HSE06 gives a B(N) center in h-BN (at the measured lattice, charge -1, spin 1/2, about C3v symmetry, nucleus: B with 3 N at 1.46 Å, 2.93 Å from the atom with the most spin, mean of 3 alike) an e²qQ/h for ¹¹B of 3.72 MHz, a η_Q of 0.14, a local spin population from Voronoi analysis of 0.015 electrons and a p-projected spin magnetization within the atom's PAW sphere of 0.009 electrons. HSE06-D3(BJ)//r2SCAN+rVV10 predicts that the etch step *Mg + *OH + HBr(g) → *Mg-Br + H2O(g) (HBr turning OH into H2O; once the site has reacted with 1 HBr) on clean MgO(100) surface (in-plane cell area of 1.41 nm²) (remark: not checked against measurements; includes a rearrangement after desorption) has a desorption energy of the gas-phase product of 0.12 eV. binary-encounter-Bethe (BEB) theory on G0W0 levels//ωB97X-D3(BJ) gives gaseous Rh(Me-amd)2 (name: bis(N,N'-dimethylacetamidinato)rhodium) (remark: not checked against measurements) a total electron impact ionisation cross-section at 8 eV of 0.677 Å², a total electron impact ionisation cross-section at 10 eV of 2.56 Å², a total electron impact ionisation cross-section at 12 eV of 4.88 Å², a total electron impact ionisation cross-section at 15 eV of 9.14 Å², a total electron impact ionisation cross-section at 20 eV of 17.9 Å² and a total electron impact ionisation cross-section at 30 eV of 30.0 Å². r2SCAN with HSE06 band edges gives a substitutional vanadium impurity at the silicon site in orthorhombic Si₂CN₄ (Aea2) (remark: the carriers may be the host's own; a charge may not be stable; this method missed its lab check) a minimum stable charge state of -2 e. r2SCAN+rVV10 gives the reaction GaCl3(g) → GaCl2* + Cl* (dissociative adsorption; GaCl2 goes to the P atom and Cl to the In atom) at two bonded surface atoms (bare In and bare P) on clean (111)A surface of InP with 2×2 reconstruction (surface supercell of 1.80 nm²) (remark: not checked against measurements) an energy of adsorption before reaction, with negative values for bound states of -2.19 eV and a reaction energy at the most stable site found, from separated reactants to product of -0.34 eV. HSE06 gives nitrogen on the oxygen site near the interface of a-SiO₂ on a-InGaZnO₄ (a-InGaZnO₄ side, 0.8 Å from interface 1, local coordination 1 Ga + 1 In + 1 Si) (remark: one site in one model; a metastable level; the glass itself may hold the carrier; includes a wider rearrangement of the stack; not converged with the cell's size; this method missed its lab check) a thermodynamic charge-state transition energy (+3/+2) measured from the valence band top of amorphous InGaZnO₄ of 2.51 eV, a thermodynamic transition level (+3/+2), energy below the conduction band minimum of amorphous InGaZnO₄ of 0.12 eV, a thermodynamic charge-state transition energy (+3/+2) measured from the valence band top of amorphous SiO₂ of 2.88 eV, a thermodynamic transition level (+3/+2), energy below the conduction band minimum of amorphous SiO₂ of 4.59 eV, a thermodynamic charge-state transition energy (+2/+1) measured from the valence band top of amorphous InGaZnO₄ of 2.01 eV and a thermodynamic transition level (+2/+1), energy below the conduction band minimum of amorphous InGaZnO₄ of 0.62 eV. rev-vdW-DF2//r2SCAN+rVV10 gives the reaction Sn* + 4 F* + en(g) → Sn vacancy + SnF4(en)(g) (en = ethylenediamine) at a top Sn atom (originally bonded to 6 F) on SnF₄ (001) (cell area 1.65 nm²) (remark: not checked against measurements) an overall reaction energy per removed atom of 1.10 eV. ωB97M-V/C-PCM//B3LYP-D4 with no outer waters predicts that the aqueous equilibrium [Mn(C2H7NO)(H2O)4]²⁺ + C2H7NO ⇌ [Mn(C2H7NO)2(H2O)2]²⁺ + 2 H2O (ligand, in any protonation state: ethanolamine) (remark: the same calculation in ωB97M-V/SMD missed its lab check) has a lg K for complex formation at 25 °C of 5.3. HSE06 ΔSCF predicts that an O atom (bonded to 1 H at 0.96 Å and 3 Zr at 2.24 to 2.50 Å; bonded to the added H; 1.8 Å into the amorphous ZrO2 from the interface) at interstitial H (charge +1; 0.9 Å into the amorphous ZrO2 from the interface) in a stack of all-amorphous ZrO₂-on-SiO₂ stack (remark: atoms' shifts narrowly missed their lab check; one small model of the interface; includes a wider rearrangement of the stack) has an O 1s core-level shift with respect to the mean binding energy in the interior of a-ZrO₂ without the defect of 2.12 eV. RPBE on r2SCAN+rVV10 geometries gives a shorted capacitor of polar (Pca21) Hf0.5Zr0.5O2 (001) on Ti-ended TiN(111) and under Mo(110) (8 cation planes thick, ordered alloy, rock-salt TiN and bcc Mo strained to fit the film, abrupt single-domain model, polarization counted from cubic fluorite) (remark: not checked against measurements) a ΔΦ_Bn (mean of top and bottom interfaces, up minus down polarization) of 0.36 eV and an excess energy of the P↑ state over the P↓ state of -0.64 J/m². DD-r2SCAN gives the (Si(Hf)–C(O)) defect complex in m-HfO₂ (O site surrounded by 4 Hf atoms averaging 2.20 Å away, m_tot(q = -1) = 1 μB, m_tot(q = -2) = 0 μB) (remark: one charge is never the lowest (negative U); the host also self-traps holes; from an extrapolated curve; such barriers missed their lab check, and real ones can be far lower) a classical hole-capture energy barrier from the crossing of the configuration-coordinate curves, initial charge -2 of 2.01 eV. HSE06 ΔSCF on r2SCAN geometries predicts that a Zn atom (neighbours O at 2.02, 2.02 and 2.08 Å; H at 1.58 Å; nearest metal Ga at 2.84 Å; 1.58 Å from the defect) at interstitial H (charge -1; as H on metal; nearest metals Zn at 1.6 Å, Zn at 1.8 Å, Ga at 3.1 Å, Ga at 3.2 Å and Zn at 3.3 Å) in amorphous Ga-Zn oxide (Ga:Zn = 1:1) (remark: not checked against measurements; a learned potential made the glass; usually not the lowest form at this charge; without the cell's charged background, about 0.2 eV higher per unit of positive charge) has a Zn 2p chemical shift in binding energy, referenced to the average of all Zn sites in the defect-free film of 0.51 eV.